DFT results

tetragonal YAgPd4Bi2 (P4/mmm); DFT (r2SCAN); cell volume per atom 19.7 Å3/atom